* amorphous mixed oxide of indium, gallium and zinc in the atomic proportions 3:2:1, In atom (neighbours O at 2.07, 2.12, 2.23, 2.39 and 2.39 Å; H at 1.77 Å; nearest metal In at 3.12 Å; 1.77 Å from the defect) at an O vacancy holding two H (charge 0; as two H on metals; the missing O was bonded to 3 In and 1 Ga; nearest metals In at 2.1 Å, Ga at 2.2 Å, In at 2.4 Å, In at 2.4 Å and Ga at 3.7 Å): LAK on r2SCAN geometries (remark: such values missed their lab check, which had only other elements; a learned potential made the glass) QCC C_Q for In-115 402 MHz, quadrupolar asymmetry 0.81